gaseous MoF2Cl4 (name: tetrachlorodifluoromolybdenum) was studied in B2GP-PLYP-D3(BJ)//ωB97X-D3(BJ) (remark: not checked against measurements), where its adiabatic ionisation energy equals 10.32 eV, its E(neutral) − E(anion) with both at the neutral equilibrium geometry equals 4.34 eV, its adiabatic electron affinity equals 4.62 eV and its vertical photodetachment energy of the anion equals 4.67 eV.

Within PBE0-D3(BJ)//ωB97X-D3(BJ), gaseous MnI3 (name: manganese triiodide) (remark: not checked against measurements) is found to have an AIE (cation rearranges) of 8.54 eV and an adiabatic electron affinity of 4.38 eV.

Within B2GP-PLYP-D3(BJ)//ωB97X-D3(BJ), gaseous RhS2 (name: rhodium disulfide) (remark: not checked against measurements; a ground state's spin is unsure; a species has a lower, rearranged form) is found to have an AIE (cation rearranges) of 7.66 eV and an E(neutral) − E(anion) with both at the neutral equilibrium geometry of 2.51 eV.

gaseous RuO2I (name: iododioxoruthenium) was studied in CCSD(T)//ωB97X-D3(BJ) (remark: not checked against measurements; a ground state's spin is unsure), where its adiabatic ionisation energy equals 9.73 eV.

gaseous GeH(iPr) (name: hydrido(isopropyl)germanium) was studied in ωB97M-V//ωB97X-D3(BJ) (remark: not checked against measurements), where its adiabatic ionisation energy equals 7.92 eV.

Within CCSD(T)//ωB97X-D3(BJ), gaseous AsH2(OtBu) (name: (tert-butoxy)arsine) (remark: not checked against measurements; the ion is at best metastable) is found to have an adiabatic ionisation energy of 8.76 eV, an adiabatic electron affinity of -0.29 eV and a vertical photodetachment energy of the anion of 1.09 eV.

gaseous WOCl3(OMe2) (name: trichloro(dimethyl ether)oxotungsten) was studied in ωB97M-V//ωB97X-D3(BJ) (remark: not checked against measurements), where its adiabatic ionisation energy equals 7.79 eV.

Within PBE0-D3(BJ)//ωB97X-D3(BJ), gaseous GaH2(NHtBu) (name: (tert-butylamido)dihydridogallium) (remark: not checked against measurements) is found to have an adiabatic ionisation energy of 7.97 eV.